DFT results

1. Al2As3Sc [P-6m2, No. 187], on the lattice of ScAl2P3: PBEsol average nearest-neighbour interatomic distance 2.529 Å, As-site bond length averaged over the 6 nearest neighbours 2.558 Å
2. Mo3S4Se4W [P3m1, No. 156], +1.8% shear strain between [11-20] and [1-100]: PBE+D3(BJ) average nearest-neighbour interatomic distance 2.450 Å, smallest first-neighbour distance of sulfur 2.398 Å, distance from sulfur to the furthest atom in its first coordination sphere 2.422 Å
3. Al2AsInSb2 [Cm, No. 8], on the lattice of GaAl2AsSb2: PBEsol average nearest-neighbour interatomic distance 2.513 Å, In-site bond length averaged over the 4 nearest neighbours 2.702 Å
4. GaIn2Sb5Sc2 [Imm2, No. 44], on the lattice of In2GaAl2Sb5: PBE average nearest-neighbour interatomic distance 2.731 Å, Sc-site bond length averaged over the 4 nearest neighbours 2.796 Å
5. GaIn3S2Se2 [P3m1, No. 156], -3% biaxial strain in the (0001) plane, other dimensions held: PBE+D3(BJ) average nearest-neighbour interatomic distance 2.523 Å, smallest first-neighbour distance of sulfur 2.505 Å, distance from sulfur to the furthest atom in its first coordination sphere 2.508 Å
6. B1 SrTe, +1.6% biaxial strain in the (001) plane, other dimensions held: PBEsol average nearest-neighbour interatomic distance 3.304 Å, smallest first-neighbour distance of tellurium 3.304 Å, distance from tellurium to the furthest atom in its first coordination sphere 3.357 Å
7. TiC [Fm-3m], on the lattice of HfC: PBEsol average nearest-neighbour interatomic distance 2.302 Å, Ti-site bond length averaged over the 6 nearest neighbours 2.302 Å
8. lithium niobate-type GeO3Zn, +2% biaxial strain in the (10-10) plane, other dimensions held: PBE average nearest-neighbour interatomic distance 1.939 Å, smallest first-neighbour distance of oxygen 1.911 Å